First-principles data

BaSrSnO4 (#63)
functional: HSE06
calculated energy band gap: 4.49 eV

GaAlTe2 (#62)
functional: r2SCAN
remark: without LO-TO splitting
highest phonon wavenumber at q = 0 (without LO–TO splitting): 355 cm^-1

Cu2ZrCl6 (R3)
functional: DD-r2SCANH
calculated minimum direct band gap: 3.972 eV

Ag2CaPbCl6 (#146)
functional: PBEsol+D3(BJ)
direction-averaged optical dielectric constant: 3.914
long-wavelength refractive index n∞ averaged over polarisation directions: 1.978
linear birefringence (e-ray index minus o-ray index): -0.021

Cs2HfBr5I (#107), [110] axis strained by +2%, remaining dimensions unchanged
functional: AM05
calculated minimum direct band gap: 2.727 eV

Ga7AlN5As3 (#156), (0001) plane strained biaxially by -1.5%
functional: r2SCAN
remark: without LO-TO splitting
highest phonon wavenumber at q = 0 (without LO–TO splitting): 625 cm^-1

GaGe2Sb (#122)
functional: HSE06
elastic constant C44: 49.86 GPa
Poisson's ratio νH in the Hill approximation: 0.216
empirically estimated Vickers hardness: 6.108 GPa
vL (polycrystal): 4.571 km s⁻¹
isotropic aggregate VS: 2.751 km s⁻¹
θD from the mean sound velocity: 305.1 K

ZrNi4Ag (#216)
functional: HSE06
DOS within ~0.2 eV of EF: 0.388 states/eV per atom

Ba2CaTe3 (#164)
functional: LDA
volume: 36.9 A^3/atom

FrLiHgS2 (#119), shear strain of +0.75% between the [110] and [001] directions
functional: r2SCAN
lowest ω_opt(Γ) (< 0 if imaginary): 39.05 cm^-1
direction-averaged optical dielectric constant: 5.160
long-wavelength refractive index n∞ averaged over polarisation directions: 2.272

K2SrZn2S4 (C2/m)
functional: HSE06
formation energy per atom: -1.38 eV per atom

CaSn2S3 (#139)
functional: MN15-L
remark: doubtful: the gap is so narrow that the bands may be inverted
reciprocal of the direction-averaged inverse hole effective mass: 0.081 m0